bare anatase TiO2(101) after bromine-for-oxygen substitution (0.9 O nm⁻² replaced, Br:O exchange ratio 2:1) (cell area 1.16 nm²) was studied in r2SCAN+rVV10 (remark: from a provisional projection), where its mean Br-Ti ICOHP (added Br bonded to 2 Ti) equals -2.57 eV and its mean Br-Ti bond order ICOBI (added Br bonded to 2 Ti) equals 0.53.